First-principles data

the reaction O2* → 2 O* on Rh(111) precovered with 6.0 CO per nm², 1.01 nm² cell; harmonic transition-state theory on rev-vdW-DF2 (remark: this method missed its lab check on clean surfaces' barriers; any barrier to entering the layer is left out); log10 of the reactive sticking coefficient at 300 °C, neglecting site blocking by the layer 0.0
reaction HCOOH* → HCO* + OH* on Mo(110) precovered with 1.7 PhEt per nm², 1.75 nm² cell, PhEt: ethylbenzene; harmonic transition-state theory on r2SCAN+rVV10//rev-vdW-DF2 (remark: the same calculation in rev-vdW-DF2 missed its lab check on clean surfaces' barriers; the search may have missed a lower arrangement of the layer; any barrier to entering the layer is left out); log10 of the reactive sticking coefficient at 300 °C, neglecting site blocking by the layer 0.0
the reaction Ru(CO)4* → Ru(CO)3* + CO* on Ru(0001) precovered with 3.9 H per nm², 1.02 nm² cell; harmonic transition-state theory on RPBE//rev-vdW-DF2 (remark: the search may have missed a lower arrangement of the layer; an earlier saddle may be higher; may be too fast, as any rise to the separated fragments isn't counted); log10 of the reactive sticking coefficient at 300 °C, neglecting site blocking by the layer 0.0
surface reaction CH3CH(CH3)OH_ads → CH3CH(CH2)OH_ads + H_ads on Ir(111) with 11.6 × 10¹⁴ cm⁻² of preadsorbed F, lateral cell area: 1.03 nm²; harmonic transition-state theory on rev-vdW-DF2 (remark: this method missed its lab check on clean surfaces' barriers; any barrier to entering the layer is left out; may be too fast, as any rise to the separated fragments isn't counted); log10 of the reactive sticking coefficient at 300 °C, neglecting site blocking by the layer 0.0